DFT-HSE06 predicts that the O_3≡Ge• center near the Ge(001)/nitrided GeO2 interface (5.1 Å into the amorphous GeO2 from interface 1, total charge 0, reaction: Ge• + HF → Ge-F + H) (remark: one path at one site in one model; the released atom ends up bonded, not free; an end point may not be fully relaxed; the path dips below its end; not checked against measurements) has an energy of the final state relative to the neutral dangling bond alone and HF in the gas of -0.20 eV.